First-principles data

Al2SbAs (P-4m2, tetragonal) | DFT-PBEsol | G_Hill: 33.21 GPa | E_Hill: 84.48 GPa | highest zone-center phonon frequency of the computed cell: 366.0 cm⁻¹ | energy of mixing ΔE_mix (reference states: AlAs and AlSb, both in space group F-43m): 33.42 meV per atom | Poisson's ratio (Hill): 0.272 | speed of sound (longitudinal, polycrystalline): 5.146 km/s
cubic aluminium phosphide | PBEsol+D3(BJ) | volume per atom: 20.0 Å^3/atom